Compound & System & Theory & Remark & Overall barrier (without zero-point energy) [eV] \\
\hline
outward diffusion of S at the Ta(110) surface & 1.6 S atoms/nm², from its most stable site up to 2.15 Å deep to that on the surface & RPBE on rescaled rev-vdW-DF2 geometries & not checked against measurements; a host atom moved far off its site; the saddle leads to a state with a displaced host atom & 0.24 \\
near-surface N diffusion into the Al-terminated NiAl(100) slab & 1.5 N atoms/nm², from its most stable site on the surface to that up to 2.15 Å deep & RPBE on rescaled rev-vdW-DF2 geometries & not checked against measurements & 2.33 \\